When the band of the O-H stretch of hydrogen-bonded OH bonded to Si (the highest in wavenumber of 3 such; one mode per cell) at the reacting site after the step O-H* + SiMe3(OEt) → O-SiMe2(OEt)* + CH4 on amorphous SiO2 with 4.1 OH per nm² (1.5 nm² cell) is calculated with DFT (PBEsol) (remark: one small patch, and a learned potential made the glass; the product may have lower forms), the d_avg of the bonds involved in the stretching mode is 1.003 Å.
When the band of the symmetric C-H stretch of CH3 bonded to Ga (one mode per cell) at the reacting site after the step AlMe2* → AlMe* + Me* (earlier: AlMe3 monomer dissociates at its bond to Me) on bare amorphous InGaZnO4 (1.2 nm² cell) is calculated with DFT (PBEsol) (remark: one small patch, and a learned potential made the glass; the product may have lower forms), the d_avg of the bonds involved in the stretching mode is 1.101 Å.
We ran r2SCAN+rVV10 on the band of the antisymmetric N-H stretch of NH2 bonded to Hf (the lower in wavenumber of 2 such; one mode per cell) at the reacting site after the step N-H* + N-Hf(NH2)3* → (N)2Hf(NH2)2* + NH3 (earlier: HfCl4 binds at N-H and loses Cl as HCl, then NH3 replaces the grafted group's Cl with NH2, releasing HCl (three times)) on β-Si3N4(0001) covered with NH2 (6.0 nm⁻²) and NH (6.0 nm⁻²) (1.5 nm² cell) (remark: the product may have lower forms) and found that its d_avg of the bonds involved in the stretching mode is 1.016 Å and its Cartesian interatomic force constant along the bond is 40.6 eV/Å².
When the band of the Si-O stretch of O bonded to three Hf and Si (mixed with the Hf-O stretch of O bonded to Hf and Si; one mode per cell) at the reacting site after the step O-H* + Si(nPr)Cl3 → O-Si(nPr)Cl2* + HCl on OH-covered monoclinic HfO2(-111) (2.3 terminal OH nm⁻², 2.3 bridging OH nm⁻²) (1.3 nm² cell) is calculated with rev-vdW-DF2 (remark: the product may have lower forms), the d_avg of the bonds involved in the stretching mode is 1.818 Å.
We ran DFT (PBEsol) on the band of the symmetric Si-Cl stretch of Cl bonded to Si (mixed with the Si-Si stretch of Si bonded to three Cl and Si; motion of the slab's own bonds; one mode per cell) at the reacting site after the step SiCl2(g) + Cl* → SiCl3* (at a surface Si atom) on chlorine-terminated Si(001) 2×1 surface (2.4 nm² cell) (remark: the product may have lower forms) and found that its d_avg of the bonds involved in the stretching mode is 2.042 Å.